Simulation summary

When the reaction Zr* + F* + Zn(C2H5)2(g) → Zr(C2H5)* + ZnF(C2H5)(g) at a top Zr atom (originally bonded to 6 F; already out on the surface, 6.4 Å from its lattice site) on fluorinated m-ZrO2(-111) with 18.0 F/nm² (surface: rebuilt, cell area: 1.33 nm²) is calculated with r2SCAN+rVV10 (remark: not checked against measurements; includes a rearrangement of the surface; the surface has many rebuilt forms, and lower ones may exist; the surface is metastable, as it has a lower form), the ligand uptake energy (negative = exothermic) is 0.94 eV.